1. 6-atom Nb cluster on clean Si(100), p(2×2) asymmetric-dimer reconstruction, lowest form found, unreacted with the surface: rev-vdW-DF2 (remark: the same calculation in r2SCAN+rVV10 missed its lab check; an atom lies within the surface; rests on an intact structure that is metastable against reacting with the surface; the program warned about an electronic state; the flat form isn't level) binding energy per atom against free atoms (positive if bound) 6.69 eV
2. Nb_2 on single-layer WS₂, lowest form found, unreacted with the surface: rev-vdW-DF2 (remark: the same calculation in r2SCAN+rVV10 missed its lab check; the program warned about an electronic state) binding energy per atom against free atoms (positive if bound) 3.79 eV
3. cluster of 4 Mg atoms on the clean rutile TiO₂(110) surface, lowest form found, unreacted with the surface: HSE06+D3(BJ)//r²SCAN+rVV10 (remark: the same calculation in r2SCAN+rVV10 missed its lab check; depends on the slab's thickness) binding energy per atom against free atoms (positive if bound) 2.09 eV, energy to split into adsorbed clusters of 2 and 2 atoms -0.71 eV
4. Pd_4 on the (101) surface of α-cristobalite SiO₂ bearing 4.9 F atoms per nm², lowest form found, unreacted with the surface: r²SCAN+rVV10 (remark: this method missed its lab check) binding energy per atom against free atoms (positive if bound) 2.15 eV, energy to split into adsorbed clusters of 2 and 2 atoms 3.35 eV
5. adsorbed Sn cluster of size n = 5 on Pt(111), lowest form found, unreacted with the surface: PBEsol (remark: the same calculation in r2SCAN+rVV10 missed its lab check; the program warned about an electronic state) binding energy per atom against free atoms (positive if bound) 5.14 eV
6. Sn_3 adsorbed on 4H-SiC(0001) precovered with 1 ML of H (one atop each topmost Si), lowest form found, unreacted with the surface: rev-vdW-DF2 (remark: the same calculation in r2SCAN+rVV10 missed its lab check; the program warned about an electronic state) binding energy per atom against free atoms (positive if bound) 2.00 eV